r²SCAN+rVV10 gives the band of the Si-O stretch of OH bonded to Si (the higher in wavenumber of 2 such; one mode per cell) at the reacting site before the step Zn-O-H* + Hf(NMe2)4 → Zn-O-Hf(NMe2)3* + HNMe2 (earlier: ZnMe2 binds at O-H and loses Me as CH4, then H2O replaces the grafted group's Me with OH, releasing CH4) on Q³ α-cristobalite SiO2(101) surface (4.9 SiOH nm⁻²) (1.6 nm² cell) an average length of the stretching bonds of 1.609 Å and a bond-parallel Cartesian force constant k∥ between the two bonded atoms of 29.0 eV/Å².